gas-phase exchange Mo(CH2CHCH2)Cp(CO)2 + TiCl₄ = MoCpCl(CO)2 + Ti(CH₂CHCH₂)Cl₃ by ωB97X-D3(BJ) → r(Mo–C) of the reacting bond in the first reactant 2.20 Å, Mayer bond index for the Mo-C bond that reacts in the first reactant 1.98, Mo Hirshfeld charge (first reactant) 0.38 e, Ti–Cl bond length (reacting bond, second reactant) 2.16 Å, Mayer bond index for the Ti-Cl bond that reacts in the second reactant 1.20, q(Ti) (Hirshfeld, second reactant) 0.42 e